[rev-vdW-DF2] conversion of the ring substituent C(CH2)(CH3) to C(CH)(CH3) in adsorbed cyclo[C(C(CH2)(CH3))CHCHC(CH3)CHCH] by O*, with formation of OH*, on Ru(0001): C-H separation at the saddle point for the dissociating bond = 1.46 Å, transition-state H–O distance for the bond being formed = 1.29 Å, abs(ν_imag) at the TS, rigid slab = 1625 1/cm, q_Bader(ads) at the TS = -1.35 e, ZPVE correction to the forward barrier height = -0.16 eV
[rev-vdW-DF2] H-transfer step from adsorbed CHC to the Mo(110) surface, CHC* → C2* + H*: C-H separation at the saddle point for the dissociating bond = 1.39 Å, abs(ν_imag) at the TS, rigid slab = 918 1/cm, q_Bader(ads) at the TS = -1.45 e, ZPVE correction to the forward barrier height = -0.15 eV